Calculated properties

Within RPBE//rev-vdW-DF2, the elementary step SiH2Cl2* → SiH2Cl* + Cl* on the Si termination of tetragonal WSi2(112) at 18.5 nm⁻² W precoverage (simulation cell of 1.24 nm² in the surface plane) (remark: an adsorbed state may be short-lived; the layer is metastable; only an estimate, as no saddle converged; further bonds break past the saddle) is found to have a reverse barrier referenced to the products adsorbed separately of 1.33 eV.

water-induced Zr–O bond scission in aqueous Zr(OH)F2-OZr(OH)3 (a molecular model of ZrO2) (microsolvated by 3 additional waters, hydrolysis in pure water) was studied in ωB97M-V/SMD//B3LYP-D4 (remark: this method missed its lab check; includes the metal's uptake of water; the metal may hold too few waters; forms with a further bridge, which can be much lower, were left out), where its free energy of the pre-reaction complex with respect to the isolated reactants at 25 °C equals -107.5 kJ mol⁻¹, its ΔG(separated reactants → TS) at 25 °C for Zr–O rupture equals -54.5 kJ mol⁻¹ and its Gibbs free energy change from the separated reactants to the product complex at 25 °C equals -67.9 kJ mol⁻¹.